We ran r2SCAN on Ta2GaN (P6_3/mmc, #194) and found that its bulk modulus is 234 GPa.